Simulation summary

rev-vdW-DF2 predicts that AlH(CH3)2Cl* + RuCl3* → Al(CH3)2Cl* + RuHCl3* on RuAl(110) (Al/Ru termination) (remark: an earlier saddle may be higher) has an aluminum-hydrogen distance in the activated complex (bond being broken) of 2.34 Å, a H–Ru distance in the transition state, forming bond of 1.94 Å, a rigid-slab imaginary frequency at the first-order saddle point, given as a positive number of 74 cm-1, a total net Bader charge of the adsorbed species in the TS geometry of -1.15 e and a zero-point energy contribution to the forward activation barrier of -0.01 eV.